DFT results

Task: estimate the r²SCAN result for Zr6PdZn (I4/mmm).
Answer: formation energy per atom -0.24 eV per atom

Q: What does HSE06 give for Sc3RhO6 (R-3)?
A: The magnetic moment is 0.00 μ_B/atom.

Task: estimate the r²SCAN result for Mg3Ag7In2(101) (I4/mmm).
Answer: specific surface energy 0.94 J m-2

Task: estimate the r²SCAN result for CdZnO2 (R-3m).
Answer: calculated smallest valence-to-conduction band separation at the same k-point 0.89 eV

Task: estimate the r²SCAN+U result for cobalt manganite(110) (I4_1/amd).
Answer: specific surface energy 1.30 J m-2

Q: What does the study of adsorption in HSE06+D4 (starting from r²SCAN+rVV10's structures) give for Rb2GeSe3(11-1) (C2/m)?
A: The H* adsorption energy ΔE_ads (hybrid DFT, HSE06+D4) is 1.06 eV.

Q: What does r²SCAN give for the (213) surface of TaFePt2 (I4/mmm)?
A: The work function Φ is 4.76 eV.

Task: estimate the r²SCAN result for KC4O3N2H4Br (P2_1/c).
Answer: magnetic moment 0.00 μ_B/atom